{"formula": "ordered Si₃I₃.₅Br₃.₅", "sg": "#1", "xc": "PBEsol, on the structure from r2SCAN+D4, of the electrons alone", "refractive index n (PBEsol)": 1.958, "PBEsol birefringence": 0.077}